DFT results

According to r2SCAN meta-GGA, NaLiAlF5 (C2/c) has an E(VB) − E(VB−1) of 0.03 eV. According to r2SCAN+rVV10 shifted to the HSE06 gap, C12H9ClFNO3 (P-1) has a refractive index at 589 nm in a direction 23° from the a axis of 1.54, a principal refractive index at 589 nm (49° from b) of 2.01 and a RI at 589 nm (27° from the c axis) of 2.17. At the r2SCAN meta-GGA level, SrPF (Cmcm) shows an interband contribution to ε_2 at 0.5 eV of 36, an interband contribution to ε_2 at 0.75 eV of 6.4, an interband contribution to ε_2 at 1 eV of 2.2, an interband contribution to ε_2 at 1.25 eV of 1.0, an interband contribution to ε_2 at 1.5 eV of 0.55 and an interband contribution to ε_2 at 2 eV of 0.22. According to r2SCAN+rVV10, Ba2Zn2Bi3 (Cmcm) has a volume per atom of 31 Å3/atom. At the r2SCAN meta-GGA level, CuTi(PO4)2 (P1) shows a spontaneous magnetization of 0.081 T and a spin polarization P at the Fermi energy of -100 %. At the r2SCAN meta-GGA level, La5NiZn2 (Pbam) shows an enthalpy of formation of -0.2 eV atom⁻¹. At the HSE06 hybrid DFT level, LaVOSe2 (C2/m) shows a conduction-band effective mass along the lightest axis of 1.5 m0, a conduction-band effective mass along the heaviest axis of 39 m0, an electron effective mass m_n* (density of states) of 4.3 m0, a conduction-band effective DOS at 300 K of 2.2e+20 per cm³, a m_h* of 0.37 m0 and a hole effective mass along the lightest direction of 0.23 m0. According to r2SCAN meta-GGA, Y3In2Ga2 (C2/m) has a volume per atom of 25 Å3/atom. At the r2SCAN+rVV10 level, Cs2SbBr6Cl (Fm-3m) shows a first-neighbor distance r(Sb–Br) of 2.62 angstrom, a first-neighbor distance r(Br–Cl) of 3.03 angstrom and a first-neighbor distance r(Cs–Br) of 4.00 angstrom. At the HSE06 hybrid DFT level, SnVCl6 (P-31c) shows a calculated smallest valence-to-conduction band separation at the same k-point of 1.96 eV and a calculated E_g^SOC of 1.92 eV. At the r2SCAN meta-GGA level, ScAl2 (Cmmm) shows a mean Sc Bader volume of 12.0 Å³ and a mean Al Bader volume of 21.0 Å³. At the r2SCAN meta-GGA level, SrLa2Co (R-3m) shows a La quadrupolar coupling magnitude of 11.6 MHz, a highest La NQR frequency of 2.48 MHz, an EFG V_zz (Co) of -0.76 ×10²¹ V/m², an asymmetry parameter of the electric field gradient at Co of 0.00, a Co quadrupolar coupling magnitude of 7.67 MHz and a highest Co NQR frequency of 1.64 MHz. According to r2SCAN meta-GGA, NiAu2Zn (Fm-3m) has an interband contribution to ε_2 at 0.5 eV of 8.9, an interband contribution to ε_2 at 0.75 eV of 11, an interband contribution to ε_2 at 1 eV of 14, an interband contribution to ε_2 at 1.25 eV of 15, an interband contribution to ε_2 at 1.5 eV of 17 and an interband contribution to ε_2 at 2 eV of 15. At the r2SCAN+U+rVV10 level, FrTi2Br7 (P21/m) shows an effective mass of electrons of 18.00 m0. At the r2SCAN meta-GGA level, LaIn3 (Pm-3m) shows a reflectance at 450 nm of 70 %, a reflectance at 550 nm of 75 %, a reflectance at 633 nm of 74 % and a reflectance at 650 nm of 74 %. According to r2SCAN+rVV10, InSn5Te6 (C2/m) has an electronic density of states N(E_F) with SO coupling of 0.33 per eV per atom.